crystal	symmetry	system	method	remark	result
MgTaOs2	P4/mmm	-	SevenNet-0 (machine-learned potential)	doubtful: it relaxed to a cell whose proportions differ from the given one's by over 8%	frequency of the lowest Γ-point optical mode (negative values denote imaginary frequencies) 78.16 cm-1
ordered Sn0.5Si0.5Pb3	Amm2	-	PBEsol	-	frequency of the lowest Γ-point optical mode (negative values denote imaginary frequencies) 13.76 cm-1
Ag3SnF7	R3m	-	PET-MAD-S 1.6 (machine-learned potential)	-	frequency of the lowest Γ-point optical mode (negative values denote imaginary frequencies) 57.91 cm-1
Ni7Ge	P-6m2	-	SevenNet-l3i5 (machine-learned potential)	-	frequency of the lowest Γ-point optical mode (negative values denote imaginary frequencies) 92.98 cm-1
Mg3Y3PtCuAl	P-6	-	MACE-MPA-0 (machine-learned potential)	-	frequency of the lowest Γ-point optical mode (negative values denote imaginary frequencies) 79.03 cm-1
Cu2NiAl3	P4/mmm	-	optPBE-vdW	-	frequency of the lowest Γ-point optical mode (negative values denote imaginary frequencies) 110.2 cm-1; optical reflectance for 589 nm light 66.67 %; refractive index n (λ = 589 nm) 2.692; extinction coefficient at 589 nm 4.322; refractive index n (λ = 193 nm) 1.045; extinction coefficient at 193 nm 2.171
NiMgAs	F-43m	-	PET-OMat-S (machine-learned potential)	-	frequency of the lowest Γ-point optical mode (negative values denote imaginary frequencies) 177.7 cm-1
MnCoGe	P-62m	-	r²SCAN	doubtful: it relaxed to a cell whose proportions differ from the given one's by over 8%	frequency of the lowest Γ-point optical mode (negative values denote imaginary frequencies) 93.13 cm-1
C5H9NO3S	P1	at 3 GPa	PET-OMat-S+D3(BJ) (machine-learned potential)	-	frequency of the lowest Γ-point optical mode (negative values denote imaginary frequencies) 84.19 cm-1
Al3BN3Sb	Amm2	-	MACE-MPA-0 (machine-learned potential)	-	frequency of the lowest Γ-point optical mode (negative values denote imaginary frequencies) -213.6 cm-1
In2AlAs3	I4/mmm	-	HSE06	-	frequency of the lowest Γ-point optical mode (negative values denote imaginary frequencies) -72.51 cm-1
NaFe2Sb2	I4/mmm	-	PBEsol	-	frequency of the lowest Γ-point optical mode (negative values denote imaginary frequencies) 79.75 cm-1
Ta4Mo	R-3m	-	SG4	-	frequency of the lowest Γ-point optical mode (negative values denote imaginary frequencies) 127.8 cm-1
Mn7PdN2	P4/mmm	-	MACE-MPA-0 (machine-learned potential)	not the ground state	frequency of the lowest Γ-point optical mode (negative values denote imaginary frequencies) 87.36 cm-1
VMoPtNi	Pmmm	-	MACE-MPA-0 (machine-learned potential)	-	frequency of the lowest Γ-point optical mode (negative values denote imaginary frequencies) 111.0 cm-1
In2Ge2O7	P43212	-	r²SCAN	-	frequency of the lowest Γ-point optical mode (negative values denote imaginary frequencies) 60.45 cm-1; average high-frequency dielectric constant 3.836; long-wavelength index of refraction (isotropic average) 1.958; n_e − n_o 0.002
ordered Hg0.6Zn0.4Te	Cm	-	PET-OMat-S (machine-learned potential)	-	frequency of the lowest Γ-point optical mode (negative values denote imaginary frequencies) 23.39 cm-1
Pt4Fe4Ga	I4/mmm	-	PBEsol	-	frequency of the lowest Γ-point optical mode (negative values denote imaginary frequencies) 95.20 cm-1
ZnPbTe2	P4/mmm	-	optB88-vdW	-	frequency of the lowest Γ-point optical mode (negative values denote imaginary frequencies) -81.71 cm-1
La3AsS3	P21/m	-	SOGGA	-	frequency of the lowest Γ-point optical mode (negative values denote imaginary frequencies) 27.25 cm-1
Cu2AlGaO4	R-3m	-	GAM	-	frequency of the lowest Γ-point optical mode (negative values denote imaginary frequencies) 79.23 cm-1; average high-frequency dielectric constant 5.009; long-wavelength index of refraction (isotropic average) 2.238; n_e − n_o -0.145
Ni3N2	R-3c	-	HSE06	doubtful: it relaxed to a cell whose proportions differ from the given one's by over 8%	frequency of the lowest Γ-point optical mode (negative values denote imaginary frequencies) -246.5 cm-1
Sr2Ti2Sb2OF2	I4/mmm	ε_biax = +1.5% in the (001) plane	r²SCAN	-	frequency of the lowest Γ-point optical mode (negative values denote imaginary frequencies) 75.68 cm-1
LiGeBiSe3	P3m1	-	PBEsol	-	frequency of the lowest Γ-point optical mode (negative values denote imaginary frequencies) 57.62 cm-1